* Zr3Ta3Al2C4 (P-3m1), neutral Al vacancy, 36-atom cell, from the pure elements: PET-OMAD-S (machine-learned potential) ΔE_f 2.57 eV
* TiPtSi (Pnma), neutral Si vacancy, 24-atom cell, from the pure elements: PBE (remark: doubtful: it includes the strain energy of another functional's geometry) ΔE_f 2.63 eV
* ordered Mg₀.₅Zn₀.₅O (P4̄m2, no. 115), neutral magnesium-on-zinc antisite defect, 32-atom cell, from the pure elements: LAK (remark: doubtful: it includes the strain energy of another functional's geometry) ΔE_f -2.23 eV
* GeN₄Si₂ (P2₁/m, no. 11), neutral silicon-on-germanium antisite defect, 42-atom cell, from the pure elements: PBEsol ΔE_f -2.48 eV
* 3R-CaSi2 (R-3m), neutral C interstitial, under -1.2% of biaxial strain in the (0001) plane, 48-atom cell, Si-rich: PBE (remark: doubtful: it includes the strain energy of another functional's geometry) ΔE_f 2.34 eV
* MgCu2-type BaRh₂, neutral carbon interstitial defect, 24-atom cell, Ba-rich: rev-vdW-DF2 (remark: doubtful: it includes the strain energy of another functional's geometry) ΔE_f -1.02 eV
* AgW₃ (P2/m, no. 10), neutral vacant silver site, 24-atom cell, Ag-rich: MACE-MPA-0 (machine-learned potential) ΔE_f 0.58 eV
* Cu₆GeZn (P6̄m2, no. 187), neutral vacant copper site (site 2 of 2), 24-atom cell, from the pure elements: PET-OMat-S (machine-learned potential) ΔE_f 0.58 eV
* LuThAl6 (P-6m2), neutral Al vacancy (12-fold site), 24-atom cell, from the pure elements: PBEsol ΔE_f 1.77 eV
* Mg₂O₆SiTi (R3, no. 146), neutral magnesium-on-titanium antisite defect, 40-atom cell, from the pure elements: SevenNet-l3i5 (machine-learned potential) ΔE_f 5.46 eV
* MoNTi (P3m1, no. 156), neutral vacant titanium site, 27-atom cell, from the pure elements: PBE (remark: doubtful: it includes the strain energy of another functional's geometry) ΔE_f 3.49 eV
* rhombohedral barium titanate (R3m, no. 160), neutral vacant barium site, 35-atom cell, from the pure elements: PBE (remark: doubtful: it includes the strain energy of another functional's geometry) ΔE_f 8.49 eV